First-principles data

At the r²SCAN+rVV10 level, the band of the bend of SiH bonded to three Si (4 modes per cell) at the reacting site before the step BH3(g) + H* → BH2* + H2(g) (at a surface Si atom) on hydrogen-terminated Si(001) 2×1 surface (2.4 nm² cell) (remark: not checked against measurements) shows an infrared intensity (per cell, field normal to the surface) of 0.4 km/mol.
According to r²SCAN+rVV10, the reaction Si-O + HCl → Si-Cl + H-O of one molecule with one Si-O bond in SiO<sub>2</sub> glass of ordinary density modelled by the bond-switching method (at one 1.64 Å bond picked for a low transition state, with the attacked Si bonded to 4 O, and the leaving O to 2 Si at an angle of 113° to the bond, with the molecule beside it, before it reacts) (remark: the glass is a bond-switching model) has a Bader charge of the attacked Si of 3.25 e, a Bader charge of the leaving O of -1.64 e, a Bader charge of the molecule's Cl of -0.33 e and a Bader charge of the transferred H of 0.33 e.